Calculated properties

## 5-layer stack of MoS2 in AbA BcB CaC AcA CbC stacking, registry given bottom first, anions in caps
r2SCAN+rVV10 results
remark: not checked against measurements
energy of the conduction band bottom at K with the top-side vacuum level set to zero: -4.551 eV
fraction of the CBM state localized on layer 1 from the bottom: 100 %
fraction of the CBM state localized on layer 2 from the bottom: 0.00 %
fraction of the CBM state localized on layer 3 from the bottom: 0.00 %
fraction of the CBM state localized on layer 4 from the bottom: 0.00 %
fraction of the CBM state localized on layer 5 from the bottom: 0.00 %

## 5-layer stack of WSe2 in AbA BcB AbA BaB CbC stacking, registry given bottom first, anions in caps
HSE06 on r2SCAN+rVV10 geometries results
remark: not checked against measurements
conduction band minimum at 0.53 of the way along Γ–K relative to the top vacuum level: -3.557 eV
fraction of the CBM state localized on layer 1 from the bottom: 5 %
fraction of the CBM state localized on layer 2 from the bottom: 14 %
fraction of the CBM state localized on layer 3 from the bottom: 34 %
fraction of the CBM state localized on layer 4 from the bottom: 32 %
fraction of the CBM state localized on layer 5 from the bottom: 14 %